{"formula": "SiH2N(C(CH3)(NCH3))(CH3) adsorbed on the mixed Co/Si-terminated CoSi(100) surface", "xc": "RPBE//rev-vdW-DF2", "remark": "the same calculation in rev-vdW-DF2 missed its lab check", "formation energy (gas-phase reference states: CH4, NH3, SiH4, H2) [eV]": 4.17}